Computed values

Calculations on K2Cs2H3Br [Pmmm, #47] with r2SCAN+D4 yield a conduction-band effective mass of 0.81 m_0.